Calculated properties

C<sub>24</sub>H<sub>24</sub>CoN<sub>6</sub>O<sub>4</sub> (P-1, No. 2) by r2SCAN+rVV10 => valence-band effective DOS at 300 K 5.2e+20 cm^-3, energy separation to the next valence band of the same spin 0.02 eV, energy separation between the spin-up and spin-down valence-band maxima 0.60 eV
KLiCu<sub>2</sub>Cl<sub>4</sub> (I222, No. 23) by r2SCAN+rVV10 => effective electron mass in the a direction 0.54 m_e, conduction-band effective mass along b 0.59 m_e, electron mass parallel to the c-axis 0.93 m_e